First-principles data

## Ti2CN (I41/amd), rhenium diffusion by exchange with a vacancy, atomically ordered alloy, impurity substituting for titanium and paired with a vacant titanium site
r2SCAN results
Bader charge of Re (at the transition state): 1.46 e
magnetic moment of Re (at the transition state): 0 μB
relaxation volume (at the transition state): 4.6 Å³
shortest Re-N distance (at the transition state): 1.87 Å
shortest Re-C distance (at the transition state): 2.13 Å

## Mo2C (Pbcn), Re_i migration, axes a < c < b
r2SCAN results
Bader charge of Re (at the transition state): -0.03 e
magnetic moment of Re (at the transition state): 0 μB
relaxation volume (at the transition state): 17.3 Å³
shortest Re-C distance (at the transition state): 2.19 Å
shortest Re-Mo distance (at the transition state): 2.34 Å